Calculated properties

1. KTl2 [Fd-3m]: a learned potential, which relaxed it where DFT didn't volume from machine-learning force field relaxation without DFT refinement 31.80 Å3/atom, energy of formation from structural optimisation using only a machine-learning force field -0.108 eV/atom, E_hull (ML potential only, no DFT relaxation) 47 meV atom⁻¹
2. LiIr2B [R3m]: the learned potential PET-MAD, at its own relaxed structure and not DFT's volume from machine-learning force field relaxation without DFT refinement 12.19 Å3/atom, energy of formation from structural optimisation using only a machine-learning force field -0.275 eV/atom, E_hull (ML potential only, no DFT relaxation) 163 meV atom⁻¹